Calculated properties

| compound | symmetry | case | method | remark | CBM effective mass [m_0] |
|---|---|---|---|---|---|
| double perovskite WNiSr₂O₆ | No. 87 | uniaxial strain ∥ [001]: +2% | r²SCAN | doubtful | 0.87 |
| BiBaSe₂F | No. 129 | - | r²SCAN | - | 0.16 |
| GaZnNO | No. 29 | uniaxial strain ∥ [100]: -3% | GGA-PBEsol | - | 0.16 |
| Hg₄CdMgS₆ | No. 8 | uniaxial strain ∥ [100]: +1.6% | r²SCAN | - | 0.10 |